Computed values

Au1 Mn2 Ni4 Si1 (R-3m)
functional: SevenNet-l3i5 (machine-learned potential)
E<sub>f</sub>: -0.2 eV/atom

Na2CsS3 (Amm2)
functional: PW91
remark: doubtful: it includes the strain energy of another functional's geometry
E<sub>f</sub>: -0.8 eV/atom

Mo5Ni (P-6m2)
functional: PET-OMat-S (machine-learned potential)
E<sub>f</sub>: 0.3 eV/atom

F6 K1 Sn1 Tl1 (P3m1)
functional: AM05
E<sub>f</sub>: -2.5 eV/atom

In3 O6 Sc1 (R3)
functional: GGA-PBE
remark: doubtful: it includes the strain energy of another functional's geometry
E<sub>f</sub>: -2.0 eV/atom

Al3 Ga2 In1 N6 (P3m1)
functional: PET-OMat-S (machine-learned potential)
E<sub>f</sub>: -0.8 eV/atom

Cr6 Er1 Pb6 (Cmmm)
functional: GGA-PBE
E<sub>f</sub>: 0.4 eV/atom

Ag1 Co1 (Cmmm)
functional: GGA-PBEsol
E<sub>f</sub>: 0.3 eV/atom

C2 In1 V1 (P3m1), P3m1 ordering, 40% unlike pairs
functional: SevenNet-l3i5 (machine-learned potential)
remark: doubtful: a label or description may not fit the structure that was computed
E<sub>f</sub>: 0.6 eV/atom

Co3 La1 Si2 (P6/mmm)
functional: GGA-PBEsol
E<sub>f</sub>: -0.7 eV/atom

Al4 As2 P1 Sb1 (Pm)
functional: GGA-PBEsol
E<sub>f</sub>: -0.3 eV/atom

Pt1 S4 Ti1 (P-3m1)
functional: LDA
remark: doubtful: it includes the strain energy of another functional's geometry
E<sub>f</sub>: -1.0 eV/atom